DFT results

We ran PET-OMat-S (machine-learned potential) on monoclinic LaAsP2 [C2/m] (+1.5% biaxial strain in the (010) plane) and found that its volume is 21.9 Å³ per atom.